First-principles data

compound  space group  case  theory  remark  result
non-crystalline SnO2  -  reaction Sn-O + CH3OH → Sn-OCH3 + H-O of one molecule with one Sn-O bond, local geometry of one site picked for a low-energy final state: 2.09 Å bond from the attacked Sn (6 O ligands) to the leaving O (bound to 3 Sn, angles to the bond 106° and 124°)  r2SCAN+rVV10  a learned potential made the glass; other bonds change too  ΔZPE of the pre-reaction complex (vs. free molecule + bare glass) 0.10 eV; ΔE_ZPE for the reaction (starting from the free gas and the empty glass) 0.09 eV
rhombohedral Ga2O3  R-3c, rhombohedral  corundum structure, (0001)[1-100] shear, all other stress components relaxed  r2SCAN meta-GGA  -  minimum Ga–O distance at maximum stress among atoms that are neighbors in the unstrained crystal 1.88 angstrom; d_max(Ga–O) at peak stress over pairs that are neighbors at zero strain 2.56 angstrom
Si  -  substitutional Ga dopant adjacent to an interstitial Ni atom, spin-polarized, total moment 1 μB at charge state 0 and 0 μB at charge state -1  HISS  -  mass-weighted displacement ΔQ between charge states 0 and -1 1.61 amu^½ Å; maximum atomic displacement between charge states 0 and -1 0.17 angstrom
amorphous In-Ga-Zn-O (In:Ga:Zn = 1:2:1)  -  Ga atom (with a share of the trapped electrons; neighbours O at 1.86, 1.87 and 1.92 Å; nearest metal In at 2.64 Å; 1.7 Å from the defect) at an O vacancy (charge 0; the missing O was bonded to 1 In, 1 Ga and 1 Zn; nearest metals In at 1.3 Å, Ga at 1.7 Å, Zn at 3.2 Å, In at 3.4 Å and Zn at 3.5 Å)  r2SCAN meta-GGA  a learned potential made the glass; includes a lasting rearrangement of the glass  increase in s-electron count within the atomic sphere relative to the same atom without the defect 0.07
zero-bias MIM junction of FE Hf0.5Zr0.5O2(001) (Pca2_1) with W(110) on both sides  -  8 cation planes thick, ordered alloy, bcc W strained to fit the film, abrupt single-domain model, polarization counted from cubic fluorite, with V in place of all the outermost cations and 1/2 O added for each outermost cation at its top interface  LDA on r2SCAN+rVV10 geometries  not checked against measurements; sensitive to spin; such voltages were far off in lab checks, mostly with the wrong sign  built-in voltage (ΦBn,top − ΦBn,bottom)/q at D = 0 0.43 V
wurtzite AlN co-doped with Be (16.7% of cation sites) and Sn (16.7% of cation sites)  -  stress-free, single Al32Be8Sn8N48 special quasirandom structure, lowest-barrier path found without constraints for polarization reversal in 48 formula units  r2SCAN+rVV10  -  volume per cation site at the transition state 21.61 Å3; lattice parameter ratio c/a of the transition-state structure 1.610; theoretical E_gap (at the transition state) 2.11 eV
cleavage of the In–N bond by HCl in water for the InF2(H2O)-NHIn(OH)2(H2O) cluster model of InN  -  reactants plus 3 explicit H2O, preformed etchant complex conc. 1 M, incoming group attaches to the metal first  PBE0-D3(BJ)/SMD//B3LYP-D4  this method missed its lab check; the metal has fewer neighbors than in many solids, so may react far more easily than its film; the metal may hold too few waters; ωB97M-V's barriers on metals are below measured ones; forms with a further bridge, which can be much lower, were left out  activation free energy at 25 °C (largest rise from the reactants or any earlier minimum) 69.1 kJ mol⁻¹; log10 of the reaction rate per bond in 1/s from the Eyring equation at 25 °C with the preassociated etchant complex at 1 M 0.7
alpha-quartz SiO2  P3221, trigonal  Zr substitutional on Si adjacent to an interstitial F atom, lowest-energy configuration for each charge state  DD-r2SCAN  not checked against measurements  relaxation volume (charge state -1, electron reservoir at the VBM) 46.6 Å3; relaxation volume in charge state -1 with the Fermi level at the conduction band minimum 25.9 Å3; strain derivative of the defect formation energy, dE_f/dε, for biaxial tension in the (001) plane, q = -1, EF at the VBM -247 meV/%; dE_f/dε for uniaxial stress ∥ [100] (ε > 0 in tension, q = -1, EF = E_VBM, min. over orientations) -154 meV/%; maximum strain derivative of the defect formation energy over orientations, uniaxial tension along [100], charge state -1, Fermi level at the VBM -61 meV/%
orthorhombic TiSi2  Cmcm, orthorhombic  Ga solute, rich limits from the elemental reference phases or the onset of spontaneous vacancy formation, neglecting secondary compound phases  RPBE on r2SCAN geometries  the same calculation in r2SCAN missed its lab check  equilibrium activation energy for diffusion by the Si vacancy mechanism, relative to its most stable site (Ti-rich limit) 0.76 eV; activation energy for Si-vacancy-mediated diffusion at equilibrium under Si-rich conditions, referenced to the most stable site 1.45 eV
chlorine-terminated m-HfO2(-111) with a Cl surface density of 9.2 nm⁻²  -  ligand transfer Cl* + HI → I* + HCl, which hands I to a top Hf atom (originally bonded to 4 O and 3 Cl), 1.31 nm^2 surface supercell  HSE06-D3(BJ)//r2SCAN+rVV10  r2SCAN+rVV10 missed its lab check on barriers; a lower path may exist; includes the strain of a crowded layer; the saddle may be that of another motion  barrier height measured from the adsorbed state 1.49 eV; energy of the transition state relative to the isolated reactants 1.11 eV
zinc-blende GaP  F-43m  Sn on P's site, net spin 1 μB at charge 0 and 0 μB at charge -1  HISS  such values missed their lab check  reorganisation energy λ for q = 0, starting at the q = -1 equilibrium geometry 0.25 eV; S (q = 0, from the q = -1 geometry) 11; ħω_eff, charge state q = 0, along the 0/-1 configuration coordinate 21 meV; reorganisation energy λ for q = -1, starting at the q = 0 equilibrium geometry 0.32 eV; S (q = -1, from the q = 0 geometry) 12; ħω_eff, charge state q = -1, along the 0/-1 configuration coordinate 26 meV
anatase TiO2  I41/amd, tetragonal  Y substitutional on Ti, spin-polarized, total moment 1 μB at charge state 0 and 0 μB at charge state -1  HISS  the same atoms are lower as another defect; such values missed their lab check  FWHM at 0 K of the luminescence from electron capture by a centre of charge 0 0.62 eV